First-principles data

Y$_2$Sc$_2$In$_2$GaN$_7$ (No. 44) / DFT-PBE (remark: doubtful: it includes the strain energy of another functional's geometry) / energy of mixing ΔE$_{mix}$ (reference states: Y$_2$Sc$_2$In$_3$N$_7$ and Y$_2$Sc$_2$Ga$_3$N$_7$, both in space group Imm2) 17.69 meV/atom
Y$_2$Sc$_2$InGa$_2$N$_7$ (No. 44) / DFT (r2SCAN) (remark: doubtful: the cell and its end members may not have kept one structure) / energy of mixing ΔE$_{mix}$ (reference states: Y$_2$Sc$_2$In$_3$N$_7$ and Y$_2$Sc$_2$Ga$_3$N$_7$, both in space group Imm2) 2.650 meV/atom